Relaxed structures from a DFT study of In on As's site near the interface of HfO2 on In-terminated InAs(001)

They can include metastable forms and reference structures, such as a clean host or a free molecule. Learned potentials proposed many of the starting structures, and made any amorphous part.

A periodic cell (As79H4Hf84In97O190, charge -2), relaxed in HSE06:
454
Lattice="12.2171 12.2171 0 -12.2171 12.2171 0 -0.5656 0.4822 28.2393" pbc="T T T"
O -11.307 12.965 0.044
O 0.95 12.956 0.044
In -0.169 2.77 0.248
In 5.912 15.495 0.238
In -0.089 14.952 0.295
In -6.309 15.512 0.254
In -3.608 6.883 0.413
In -2.896 11.903 0.45
In 9.314 11.919 0.44
In -3.611 19.096 0.417
In 2.729 6.543 0.773
In -9.346 12.32 0.758
In 2.882 12.304 0.791
In 2.774 18.748 0.751
As -1.568 7.958 1.621
As -1.559 20.18 1.604
As 1.18 4.643 1.706
As -4.838 4.906 1.736
As 1.263 16.85 1.724
As -4.835 17.127 1.746
As -4.842 10.779 1.757
As 7.363 10.833 1.752
As -1.821 13.835 1.847
As -7.687 8.029 1.869
As 4.52 8.025 1.862
As 10.396 13.832 1.857
As -7.653 13.897 1.935
As 4.579 13.9 1.945
As 1.313 22.909 2.044
As 1.308 10.686 2.062
In 2.863 3.249 3.233
In -0.319 6.234 3.224
In 9.009 9.317 3.22
In -0.291 18.441 3.186
In -3.195 9.289 3.258
In 2.908 15.448 3.288
In -3.341 15.504 3.304
In 8.87 15.5 3.281
In -6.324 6.341 3.385
In 5.893 6.347 3.398
In -6.225 12.307 3.41
In -0.222 12.35 3.393
In 5.983 12.324 3.449
In 12.009 12.348 3.392
In 2.907 9.265 3.528
In 2.903 21.489 3.523
As 1.363 1.703 4.817
As -1.768 4.724 4.836
As 4.301 4.772 4.794
As 1.276 7.67 4.847
As 7.518 7.859 4.814
As 1.358 13.922 4.825
As -1.729 16.969 4.791
As 1.277 19.895 4.834
As -4.729 7.825 4.864
As -1.782 10.839 4.883
As 10.452 10.83 4.87
As -4.78 13.907 4.857
As 7.467 13.931 4.903
As 4.354 17.002 4.867
As 4.439 10.84 4.981
As -7.79 10.854 4.965
In -0.168 3.213 6.349
In -0.201 9.288 6.336
In -0.208 15.43 6.34
In -6.365 15.464 6.34
In 2.84 6.245 6.423
In -3.259 6.264 6.387
In -6.25 9.326 6.443
In 5.977 9.273 6.442
In -9.38 12.392 6.41
In -3.255 12.411 6.415
In 2.846 12.394 6.389
In 8.974 12.36 6.422
In 5.881 15.45 6.38
In -3.253 18.486 6.367
In 2.797 18.46 6.429
In -0.189 21.507 6.357
As -1.676 1.672 7.894
As -1.718 7.778 7.907
As 4.361 7.798 7.931
As 1.355 10.794 7.87
As -7.894 13.924 7.902
As -1.649 13.861 7.91
As 4.346 13.938 7.924
In -4.844 16.999 7.918
As 7.401 16.985 7.909
As -1.695 20.016 7.89
As 4.38 19.999 7.903
As 1.356 23.012 7.881
As 1.292 4.747 7.957
As -4.738 10.85 7.979
As 7.482 10.82 7.982
As 1.263 16.963 7.958
In -3.22 3.24 9.347
In -3.19 15.462 9.344
In 2.872 9.309 9.44
In -0.175 12.284 9.38
In -6.342 12.412 9.401
In 5.869 12.36 9.396
In -0.181 24.513 9.398
In 2.849 3.239 9.474
In -0.203 6.312 9.493
In 5.844 6.279 9.522
In -9.334 9.304 9.458
In -3.215 9.27 9.486
In 2.81 15.453 9.464
In -0.242 18.53 9.504
In 5.872 18.498 9.465
In -3.216 21.442 9.498
As -4.728 13.903 10.836
As 7.45 13.928 10.809
As -10.941 13.879 10.916
As 1.274 13.87 10.921
As -1.802 4.797 10.962
As -4.802 7.77 11.028
As 1.335 7.836 11.049
As -1.572 10.698 10.989
As -7.784 10.814 10.964
As 4.424 10.802 10.977
As -1.766 16.996 11.014
As 4.296 17.038 11.009
As 1.335 20.05 11.043
As -1.575 22.912 10.984
As 4.25 4.839 11.074
As 7.393 7.802 11.081
In -3.28 12.238 12.209
In 8.965 12.276 12.182
In -6.223 15.515 12.285
In 5.984 15.516 12.313
In -0.281 3.202 12.381
In -9.386 12.345 12.378
In 2.827 12.34 12.376
In -0.256 15.424 12.412
In -3.291 6.277 12.603
In -6.273 9.328 12.587
In 5.965 9.356 12.628
In -3.283 18.5 12.593
In 2.788 18.555 12.641
In 2.761 6.331 12.675
In -0.031 9.338 12.754
In -0.022 21.56 12.757
As -7.721 13.892 13.664
As -1.98 13.897 13.73
As 4.485 13.892 13.671
As 10.232 13.918 13.737
As -4.522 10.78 13.95
As 7.707 10.856 13.946
As 1.214 4.603 14.045
As 1.264 16.826 14.05
As -4.873 16.9 14.117
As 7.343 16.9 14.122
As -1.657 7.664 14.185
As -7.921 7.947 14.185
As 4.29 7.956 14.191
As -10.708 11.045 14.233
As 1.506 11.038 14.233
As -1.65 19.896 14.182
In -6.234 12.36 15.121
In 5.982 12.383 15.139
In -9.139 15.382 15.214
In 3.093 15.387 15.24
In -0.39 0.427 15.298
In -0.395 12.633 15.299
In -0.72 5.544 15.52
In 8.529 14.942 15.497
In -3.672 14.953 15.479
In -0.691 17.783 15.513
In -6.625 18.294 15.474
In 5.601 18.303 15.488
In -2.84 21.728 15.645
In -2.842 9.482 15.672
In -8.985 9.725 15.942
In 3.235 9.72 15.943
O -1.158 10.796 16.042
O -1.155 23.03 16.044
O -2.151 4.136 16.139
O 3.915 4.897 16.058
O -2.114 16.358 16.116
O 3.937 17.117 16.073
O -7.078 10.824 16.232
O 5.144 10.833 16.233
O -5.538 13.903 16.443
O 6.676 13.934 16.455
O -9.521 13.946 16.597
O 2.71 13.941 16.61
O -0.163 1.976 16.798
O -0.158 14.186 16.799
H 8.262 9.319 16.946
H -3.947 9.306 16.984
O -2.814 13.946 17.192
O 9.404 13.931 17.197
O 1.574 9.274 17.313
O 1.572 21.493 17.31
O 5.624 6.33 17.633
O -1.291 8.348 17.607
O 5.629 18.555 17.642
O -1.292 20.569 17.61
O -0.437 5.373 17.695
O -3.776 6.542 17.664
Hf -0.274 10.109 17.732
O -0.429 17.598 17.693
O -3.776 18.758 17.661
Hf -0.277 22.328 17.732
Hf -1.513 3.224 17.83
O -8.092 9.064 17.809
O 4.127 9.068 17.813
Hf -1.505 15.448 17.818
Hf -10.769 13.912 18.026
Hf 1.449 13.907 18.029
Hf 3.868 5.3 18.059
Hf 3.872 17.524 18.072
Hf -6.543 10.373 18.182
Hf 5.676 10.374 18.181
O -11.425 11.949 18.309
O 0.795 11.944 18.31
Hf -6.372 14.041 18.27
Hf 5.841 14.047 18.287
O -7.518 15.588 18.31
O 4.698 15.593 18.324
O 2.28 3.932 18.55
Hf -1.973 6.723 18.509
O -4.683 11.4 18.524
O 7.535 11.4 18.527
O -7.304 12.298 18.497
O 4.915 12.3 18.502
Hf -1.974 18.943 18.507
O -2.095 10.91 18.613
O 10.119 10.906 18.617
O 2.282 16.155 18.552
O 2.295 6.55 18.689
O 2.295 18.771 18.691
Hf -3.141 12.724 18.796
Hf 9.077 12.718 18.804
Hf -5.132 6.816 18.995
O -5.313 8.891 19.001
O 6.909 8.89 18.988
Hf -5.137 19.03 18.986
Hf 2.576 8.689 19.081
O -2.469 16.805 19.144
Hf 2.574 20.909 19.08
O 0.109 3.093 19.202
O -2.471 4.589 19.154
O 0.11 15.313 19.2
O -4.662 14.251 19.268
O 7.556 14.25 19.277
Hf 0.772 5.165 19.435
Hf 0.771 17.386 19.435
O -2.186 14.341 19.645
O 10.029 14.342 19.648
O 0.466 9.618 19.676
Hf -3.576 9.97 19.715
Hf 8.639 9.965 19.718
O -9.606 13.535 19.672
O 2.609 13.535 19.677
O 0.466 21.836 19.675
O -9.317 10.604 19.758
O 2.9 10.602 19.763
O -3.199 7.789 19.863
O -3.2 20.006 19.863
O 4.355 5.138 20.037
O -0.463 6.858 19.984
O 4.356 17.358 20.047
O -0.464 19.077 19.985
O -4.98 5.085 20.081
O -4.977 17.303 20.076
O -7.889 7.934 20.188
O 4.329 7.932 20.189
O -6.883 10.472 20.242
O 5.337 10.468 20.242
Hf -8.733 15.452 20.219
Hf 3.477 15.453 20.225
Hf -3.75 15.728 20.317
Hf 8.466 15.728 20.324
Hf -11.004 11.498 20.4
Hf 1.214 11.497 20.404
O -7.163 14.121 20.423
O 5.05 14.121 20.428
Hf -7.985 12.144 20.458
Hf 4.232 12.139 20.461
O -0.482 12.533 20.594
O 11.732 12.532 20.591
O 9.001 11.849 20.74
O -3.214 11.852 20.734
O 2.14 4.909 20.983
O 2.138 17.13 20.985
Hf -0.685 2.385 21.108
O 1.832 7.865 21.104
Hf -0.687 14.604 21.106
O 1.831 20.084 21.104
O -2 9.541 21.236
O -2.001 21.757 21.238
Hf -0.063 8.424 21.267
Hf -0.065 20.642 21.267
O -0.292 4.541 21.393
Hf 3.457 6.521 21.408
O -0.293 16.759 21.396
Hf 3.456 18.742 21.41
O -5.342 7.316 21.469
Hf -6.605 8.919 21.493
Hf 5.61 8.916 21.498
O -5.344 19.533 21.472
O -4.549 9.774 21.693
O 7.666 9.773 21.694
O 1.212 2.527 21.843
O -9.582 12.185 21.816
O 2.635 12.186 21.82
O 1.212 14.747 21.842
O -6.423 12.358 21.907
O 5.796 12.357 21.906
O -2.498 3.252 21.984
O -3.343 5.868 22.045
Hf -3.348 7.968 22.01
O -5.252 15.519 22.024
O -2.499 15.472 21.981
O 6.964 15.52 22.027
O -3.344 18.085 22.044
Hf -3.35 20.183 22.012
Hf -1.654 11.519 22.085
Hf 10.564 11.517 22.086
O 0.388 10.449 22.168
O 0.387 22.667 22.167
Hf -5.319 5.319 22.328
O -8.495 15.131 22.264
O 3.722 15.136 22.268
Hf -5.319 17.534 22.328
O -7.225 17.837 22.502
O 4.993 17.843 22.51
Hf -6.714 14.19 22.594
Hf 5.502 14.189 22.593
O -1.059 1.178 22.706
O -1.366 7.459 22.652
O -1.066 13.399 22.704
O -1.367 19.676 22.652
Hf -1.661 5.104 22.806
O -7.993 8.067 22.773
O 4.226 8.064 22.778
Hf -1.665 17.321 22.812
Hf 1.415 4.472 22.875
Hf 1.408 16.693 22.876
O -6.638 10.112 23.228
O 5.577 10.113 23.231
Hf -5.078 11.42 23.169
Hf 7.142 11.418 23.167
Hf -9.9 13.679 23.224
Hf 2.318 13.683 23.224
O 2.725 5.895 23.298
O 2.72 18.116 23.3
O -3.193 12.255 23.417
O 9.026 12.257 23.418
O 0.079 5.635 23.824
O 0.075 17.851 23.832
O -3.617 8.07 23.971
Hf -2.39 14.167 23.997
Hf 9.831 14.165 23.994
O -3.619 20.292 23.972
O -1.14 3.523 24.126
O -1.38 10.632 24.051
O -8.134 13.281 24.085
O -5.52 13.292 24.083
O 4.087 13.282 24.08
O 6.698 13.293 24.079
O -1.147 15.74 24.133
O -1.38 22.85 24.05
O 1.881 3.173 24.313
O -5.355 5.356 24.338
O -11.207 12.645 24.346
O 1.004 12.647 24.338
O 1.875 15.394 24.313
O -5.37 17.578 24.336
Hf 4.523 6.16 24.415
Hf 0.716 10.601 24.381
Hf 4.512 18.382 24.417
Hf 0.713 22.818 24.385
Hf -7.96 9.263 24.554
Hf 4.259 9.263 24.56
O -2.389 5.75 24.674
O 0.375 8.596 24.701
O -9.478 10.59 24.704
O 2.739 10.592 24.704
O -2.396 17.972 24.673
O 0.373 20.811 24.701
Hf -1.632 7.838 24.802
Hf -1.636 20.053 24.802
O -3.847 15.25 24.885
O 8.377 15.25 24.885
O -4.474 10.542 24.967
O 7.743 10.545 24.967
O -6.466 7.826 25.057
O 5.753 7.831 25.063
O 3.183 7.66 25.259
O 3.179 19.88 25.252
O -8.093 16.771 25.394
O 4.123 16.773 25.396
O -1.576 13.166 25.526
O 10.641 13.169 25.526
Hf -0.637 4.818 25.71
Hf -4.743 8.583 25.722
Hf 7.473 8.587 25.731
Hf -2.615 11.21 25.659
Hf 9.602 11.211 25.659
Hf -0.653 17.034 25.724
Hf -3.963 4.88 25.881
Hf 6.999 14.05 25.947
Hf -3.966 17.094 25.892
O -2.531 9.138 26.035
Hf -8.318 12.251 25.996
Hf 3.903 12.259 25.996
Hf -5.218 14.046 25.956
O -2.53 21.357 26.037
Hf 1.343 7.379 26.105
O -7.19 10.43 26.058
O 5.024 10.435 26.064
Hf 1.338 19.592 26.102
O 1.368 5.348 26.177
O -0.688 6.826 26.24
O 1.36 17.562 26.191
O -0.694 19.046 26.243
Hf 2.544 3.683 26.283
O 0.238 11.122 26.326
Hf -11.867 13.228 26.301
Hf 0.358 13.228 26.292
Hf 2.542 15.901 26.279
O 0.229 23.334 26.328
O 2.428 13.684 26.436
O -9.79 13.675 26.464
O 0.259 3.132 26.569
O -4.126 6.759 26.618
O -3.988 12.72 26.648
O 8.229 12.726 26.636
O 0.249 15.345 26.58
O -4.134 18.98 26.618
O -6.931 13.449 26.673
O 5.284 13.466 26.674
O -2.212 16.58 26.946
O -2.192 4.348 26.951
O -5.321 15.857 26.972
O 6.903 15.861 26.969
H 2.866 6.72 27.421
H 2.901 18.941 27.395
O 0.993 8.46 27.745
O -5.304 8.887 27.655
O 6.914 8.9 27.665
O -2.119 11.179 27.666
O 10.088 11.187 27.667
O 1.005 20.665 27.747
O -8.72 11.5 27.855
O 3.493 11.515 27.856
O -8.81 16.288 27.964
O 3.411 16.27 27.963
In -0.393 10.035 28.198
In -7.038 10.111 28.215
In 5.173 10.116 28.225
In -0.406 22.236 28.196
